DFT-r2SCAN gives NaK2I3 [P-3m1] a lowest optical phonon at the zone centre (negative if imaginary) of 42.72 cm⁻¹, a mean electronic relative permittivity of 2.864, a long-wavelength refractive index (mean over directions) of 1.692 and a birefringence (extraordinary less ordinary index) of 0.002.